Computed values

Within r²SCAN+rVV10, Bi_5 supported on hydroxylated α-Al₂O₃ (0001) with 15.3 bridging OH/nm² (unreacted on the surface) (remark: this method missed its lab check; the flat form isn't level) is found to have an energy of the non-flat (heaped or upright) geometry referenced to the flat-lying geometry of -0.86 eV.
Nb_4 on low-temperature (α) cristobalite SiO₂(101), 4.9 F·nm⁻² (unreacted on the surface) was studied in HSE06+D3(BJ)//r²SCAN+rVV10 (remark: the same calculation in r2SCAN+rVV10 missed its lab check; rests on an intact structure that is metastable against reacting with the surface), where its energy of the non-flat (heaped or upright) geometry referenced to the flat-lying geometry equals -0.19 eV.
a 5-atom Zn cluster on hydroxylated monoclinic HfO2(-111), with 2.3 terminal OH and 2.3 bridging OH per nm² (unreacted with the surface) was studied in DFT (PBEsol) (remark: the same calculation in r2SCAN+rVV10 missed its lab check; the flat form isn't level), where its energy of the non-flat (heaped or upright) geometry referenced to the flat-lying geometry equals -0.71 eV.